Computed values

Ti2MoCu (Fm-3m), (110) surface, 4.3 Å film by HSEsol -> work function 4.26 eV
Mo2ReSSe5 (Cm), sheet, 1 layer by HISS (remark: doubtful) -> work function 4.38 eV
Ti<sub>2</sub>IrRh(001) (No. 63), t<sub>film</sub> = 8.5 Å by r²SCAN -> work function 4.47 eV
BSi2P (I-42d), (110) surface, 8.8 Å film by LDA -> work function 4.92 eV
SrAuCuSi<sub>2</sub>(100) (No. 119), t<sub>film</sub> = 8.5 Å by LDA -> work function 4.08 eV
CaY<sub>2</sub>Ru, thin (110)-oriented layer, ~10 Å thick, indexed on the ordered crystal's axes, outermost Ca replaced by Sr by rev-vdW-DF2 -> work function 3.05 eV
CoFe (Cmme), (010) surface, 4.0 Å film by GGA-PBEsol -> work function 4.97 eV
AgInBi(100) (No. 71), t<sub>film</sub> = 8.3 Å by HSE -> work function 4.11 eV
ScNiGa<sub>2</sub>(010) (No. 63), t<sub>film</sub> = 9.5 Å by r²SCAN -> work function 3.39 eV
La<sub>2</sub>PtPd, thin (11-20)-oriented layer, thickness ≈ 8 Å, indexed as {110} in the underlying cubic cell, Lu substituted for the outermost La by r²SCAN -> work function 3.76 eV
Mg2Rh3Si (Cmmm), (010) surface, 12.7 Å film by HLE17 -> work function 4.87 eV
Y<sub>2</sub>ZnSn(010) (No. 11), t<sub>film</sub> = 8.4 Å by GGA-PBEsol -> work function 3.35 eV
V<sub>7</sub>Si(100) (No. 139), t<sub>film</sub> = 6.3 Å by HSE -> work function 4.66 eV
rutile-type tungsten dioxide(101), t<sub>film</sub> = 7.1 Å by r²SCAN -> work function 3.91 eV; vs lab value: WO2 (P21/c): work function 4.95 eV
RuIr<sub>4</sub>(100) (No. 87), t<sub>film</sub> = 9.0 Å by HSE -> work function 5.17 eV
YRh<sub>2</sub>B<sub>2</sub>C(100) (No. 139), t<sub>film</sub> = 5.6 Å by HISS+SOC -> work function 4.27 eV
YRh2Bi2 (Pmmn), (010) surface, 9.5 Å film by r²SCAN -> work function 3.62 eV
Ca<sub>3</sub>Ni<sub>4</sub>In<sub>4</sub>, thin (001)-oriented layer, ~8 Å thick, indexed on the ordered crystal's axes, outermost In replaced by Ga by r²SCAN -> work function 4.19 eV
W4B3, (010) film, about 8 Å thick, with Mo for the outermost W by HSE -> work function 4.45 eV
PdAuIn<sub>2</sub>, thin (110)-oriented layer, roughly 12 angstroms thick by r²SCAN (remark: doubtful) -> work function 4.39 eV
LuFeNO(110) (No. 123), t<sub>film</sub> = 9.2 Å by GGA-PBEsol -> work function 3.08 eV
Mg<sub>3</sub>RhCu<sub>2</sub>, thin (110)-oriented layer, ca. 9 Å thick, outermost magnesium exchanged for silver by r²SCAN -> work function 4.57 eV
hexagonal zirconium monoxide(10-11) (No. 189), t<sub>film</sub> = 5.2 Å by HSE12 -> work function 3.08 eV
TiMnRuAl (F-43m), (110) surface, 8.4 Å film by rev-vdW-DF2 -> work function 4.74 eV